Within DD-PBE0 on HSE06 geometries, Mo at an interstitial site in corundum (Al2O3) (charge +2, spin 1, about S6 symmetry, nucleus: Al with 6 O at 1.82 to 2.00 Å, 3.71 Å from the atom with the most spin, mean of 6 alike) is found to have a ²⁷Al nuclear quadrupole coupling constant (NQCC) of -3.00 MHz and a spin density integrated over the atom's Voronoi cell of 0.002 electrons.
Within DFT (r2SCAN), interstitial Ir in amorphous GeSe2 (defect charge +1, energetically preferred site of each cell, arithmetic mean over cells) (remark: a learned potential made the glass; the guest binds to a flaw of the glass in some cells) is found to have an electrons lost by Ir according to Bader charge analysis of -0.08 e and a total magnetization of 0.0 μ_B.
the loss of one H atom from adsorbed Mo(CH2CHCHCH2)3 to the Mo(110) surface, leaving Mo(CH2CHCHCH2)2(CH2CHCHCH)* and H*, at an oxygen precoverage of 11.4 atoms per nm² (periodic surface cell of 1.75 square nanometres) was studied in optB88-vdW//rev-vdW-DF2 (remark: the same calculation in rev-vdW-DF2 missed its lab check on clean surfaces' barriers; the layer has a lower arrangement that the search missed; a lower path may have been missed), where its activation barrier relative to the adsorbed reactant equals 0.75 eV.
interstitial hydrogen in amorphous indium–gallium–tin–zinc oxide, In:Ga:Sn:Zn = 2:1:1:2 (145-atom supercell, sample 4) was studied in HISS + transition-state theory with r2SCAN prefactors (remark: a learned potential made the glass; the activation energy is too high, to judge by measurements on In-Ga-Zn oxides), where its log10 of the defect diffusion coefficient in cm²/s for charge state +1 at 100 °C equals -20.0, its log10 of the defect diffusion coefficient in cm²/s for charge state +1 at 200 °C equals -16.1, its log10 of the defect diffusion coefficient in cm²/s for charge state +1 at 300 °C equals -13.5 and its log10 of the defect diffusion coefficient in cm²/s for charge state +1 at 400 °C equals -11.7.
An ordered monolayer of the thiol C6H5F9S (R-SH → RS* + ½ H2, R = 1H,1H,2H,2H-perfluorohexyl) on unmodified tantalum (110) (2.61 molecules/nm², 1 per cell) was studied in optB88-vdW on rev-vdW-DF2 geometries (remark: not checked against measurements; noisy by about 0.05 eV), where its work function of the unfunctionalized surface equals 4.99 eV.
antipolar orthorhombic (Pbca) Hf0.5Zr0.5O2 doped with 12.5 cat.% Al, charge-compensated by oxygen vacancies on 3.12% of the O sites (epitaxially strained to the (111) plane of the polar phase at 0% biaxial strain, in its own lowest-energy orientation, single Hf14Zr14Al4O62 SQS) was studied in DFT (PBEsol) (remark: not checked against measurements), where its shortest axis of the pseudocubic unit cell equals 4.975 Å, its intermediate-length cell edge in the pseudocubic setting equals 5.032 Å and its longest pseudocubic lattice constant equals 5.204 Å.
Within binary-encounter-Bethe (BEB) theory on G0W0 levels//ωB97X-D3(BJ), gaseous RuO2I2 (name: diiododioxoruthenium) (remark: not checked against measurements) is found to have a total ionisation cross section σ_ion for 70 eV electrons of 18.0 Å², a total ionisation cross section σ_ion for 100 eV electrons of 17.2 Å², a total ionisation cross section σ_ion for 200 eV electrons of 13.5 Å², a total ionisation cross section σ_ion for 500 eV electrons of 7.94 Å² and a total ionisation cross section σ_ion for 1000 eV electrons of 4.81 Å².
Within ωB97M-V//ωB97X-D3(BJ), the gas-phase ion-pair formation e⁻ + VO(OEt)3 → VO(OEt)2⁻ + OEt⁺ (rearranged) + e⁻ (remark: not checked against measurements) is found to have a thermochemical threshold at 0 K of 8.36 eV.
Within hybrid DFT (HSE06), Pt on the Zr site in monoclinic ZrO2 (No. 14) (charge -3, spin 1/2, about C1 symmetry, nucleus: O with 1 Pt at 2.03 Å and 3 Zr at 2.07 to 2.23 Å, 2.03 Å from the atom with the most spin) (remark: this charge is never the stable one) is found to have an atomic p spin population ρ_p (PAW sphere) of 0.005 electrons.
Within optB86b-vdW on r2SCAN geometries, Mo diffusion by exchange with a vacancy in hexagonal Pd2Si (No. 189) (on the Pd sublattice, in a pair with one Pd vacancy) (remark: not checked against measurements; activation energies built on it missed their lab check) is found to have an E_m along [001] of 1.50 eV, an upper limit on the migration energy for diffusion in all three dimensions of 1.73 eV and a highest saddle-point energy for solute jumps, relative to the most stable solute–vacancy pair of 1.50 eV.
The interstitial-interstitial C–O complex in cubic RuAl (No. 221) (CsCl structure type, 108 lattice sites, pair separation 3.66 Å, no common host nearest neighbours, C with 2 Al and 4 Ru nearest neighbours, O with 2 Al and 2 Ru) was studied in PBEsol on rescaled r2SCAN geometries (remark: not checked against measurements), where its binding energy (positive for attraction) equals -0.119 eV.
The band of the symmetric Si-C stretch of CH3 bonded to Si (mixed with the antisymmetric Al-N stretch of N bonded to three Al and Si; the lower in wavenumber of 2 such; one mode per cell) at the reacting site after the step SiMe3(NMe2) → SiMe3* + NMe2* on bare (10-10) surface of AlN (slab model with a cell area of 0.9 nm²) was studied in rev-vdW-DF2 (remark: the product may have lower forms), where its d_avg of the bonds involved in the stretching mode equals 1.879 Å.
A defect pair of Be on the Ga site and Ca on the Ga site in GaN (defect charge -1, electron spin 1/2, point symmetry ~C1) was studied in DD-PBE0 on HSE06 geometries, where its net unpaired spin on all beryllium atoms combined equals -0.01 electrons, its net unpaired spin on all calcium atoms combined equals 0.05 electrons, its net unpaired spin on all gallium atoms combined equals 0.00 electrons and its net unpaired spin on all nitrogen atoms combined equals 0.96 electrons.
Within r2SCAN+rVV10, a free-standing (001) film of 6 cation layers cut from antipolar orthorhombic (Pbca) Hf0.5Zr0.5O2 (indexed on a 10.0 × 5.2 × 5.1 Å cell, Hf and Zr in alternate planes, bare, doped with 1 Si for Hf per 53 Å² cell, dopants in the outermost cation layer) (remark: not checked against measurements) is found to have a Si solution energy E_sol (α-cristobalite as source, monoclinic HfO2 as by-product) of -0.368 eV per Si and a doping-induced shift of the dopant-side vacuum level relative to the far-side vacuum level of 0.16 eV.
Within DD-r2SCAN, a defect pair of Y on the Zr site and Y on the Zr site in zircon-type ZrSiO4 (most stable geometry for each charge state) (remark: the supercell may bias an open shell's anisotropy; not checked against measurements) is found to have a change in formation energy per unit tensile biaxial strain in the (001) plane for charge state -1 with the Fermi level at the valence band maximum of -344 meV/%, a dE_f/dε for uniaxial stress ∥ [100] (ε > 0 in tension, q = -1, E_F = E_VBM, min. over orientations) of -186 meV/% and a maximum strain derivative of the defect formation energy over orientations, uniaxial tension along [100], charge state -1, Fermi level at the VBM of -141 meV/%.
An O atom (bonded to C) of intact adsorbed CO on TiN(111), with a full layer of NH in the places of the next N (coverage 1.08 per nm²) was studied in r2SCAN on r2SCAN+rVV10 geometries (remark: an idealized termination; a bond of the surface opens), where its ground-state QTAIM charge of O equals -1.16 e.
Within RPBE//r2SCAN+rVV10, the removal of one surface atom as TiCl4(g) on tetragonal SrTiO3(001) with TiO2 termination, initially bare, after exchange of 5.0 O/nm², each for 2 Cl (in-plane supercell area: 1.21 nm2) (remark: not checked against measurements; a rebuilt layer, which a real surface needn't reach; an upper bound) is found to have a ΔE_rem (minimum over sites found, any ligands supplied by the surface) of 0.21 eV.
Within DFT (r2SCAN), a Ga atom (bonded to 4 O; 3.83 Å from the defect) at an O vacancy (charge +2; the missing O was bonded to 1 Ga and 3 Zn; nearest metals Zn at 2.2 Å, Zn at 2.3 Å, Zn at 2.3 Å, Ga at 2.7 Å and Zn at 3.2 Å) in amorphous In-Ga-Zn oxide (In:Ga:Zn = 1:1:2) (remark: such values missed their lab check; a learned potential made the glass; the sign means little, as η is near 1) is found to have a ⁷¹Ga C_Q of -18.4 MHz and a quadrupole asymmetry parameter η of 0.93.
Within TASK, S_N at a two-Si-backed N dangling-bond site near the Si2N2O/Si(001) interface (a-Si2N2O side of interface 1, d = 0.4 Å) (remark: one site in one model; a metastable level in HSE06; the defect moves or rebonds away from this site; a nearby site is lower; a lower state of another sort isn't counted; includes a wider rearrangement of the stack; its depth differs with its charge; the same calculation in HSE06 missed its lab check) is found to have a trap energy E_T − E_V for the +2/+1 transition, referenced to the Si valence band of 0.39 eV.
Within DFT (r2SCAN), Ti diffusion along the coincidence interface of Rh(111) with Ti-terminated TiN(111) (domain-matched at 16:13 surface unit cells, 13.9° twist, TiN carrying strains of -0.4% and -0.4%) (remark: this method missed its lab check; an idealized interface; metastable, as the host can rebuild around the defect) is found to have an energy of the Ti_Rh–V_Rh pair relative to the most stable Ti state there of 1.28 eV.
Within rev-vdW-DF2, the band of the antisymmetric Hf-Cl stretch of Cl bonded to Hf (one mode per cell) at the reacting site after the step Zr-O-H* + HfCl4 → Zr-O-HfCl3* + HCl (earlier: ZrCl4 binds at O-H and loses Cl as HCl, then H2O replaces the grafted group's Cl with OH, releasing HCl (three times)) on α-cristobalite SiO2(101) with a single-silanol density of 4.9 nm⁻² (slab model with a cell area of 1.6 nm²) (remark: not checked against measurements; the product may have lower forms; less sure, as it couples to atoms that were held) is found to have an I_IR per cell (E ⊥ surface) of 0.1 km/mol.
the reaction Ir(hfac)(CO)2* → Ir(hfac)(CO)* + CO* on Ir(211) precovered with 7.7 CO per nm² (1.82 nm² cell, hfac: hexafluoroacetylacetonate) was studied in rev-vdW-DF2 (remark: this method missed its lab check on clean surfaces' barriers), where its E_TS relative to the gas-phase reactant equals -1.23 eV and its difference in gas-referenced transition-state energy between the covered and clean surfaces (covered − clean) equals 2.95 eV.
the gas-phase dissociative electron attachment e⁻ + SbCl2(OSiMe3) → SbCl2 + OSiMe3⁻ was studied in ωB97M-V//ωB97X-D3(BJ) (remark: not checked against measurements), where its thermochemical threshold at 0 K equals 0.94 eV.
An unsupported (100) film with a thickness of 1.95 nm, made of cubic OsAl (No. 221) (13 atomic layers, symmetric Al termination) was studied in PBEsol on rescaled r2SCAN geometries (remark: not checked against measurements), where its excess energy with respect to bulk at 0 K with metallic aluminum as the reference for surplus atoms equals 0.093 eV atom⁻¹ and its surface energy per nominal area at 0 K (excess atoms referenced to Al metal) equals 1.08 J/m².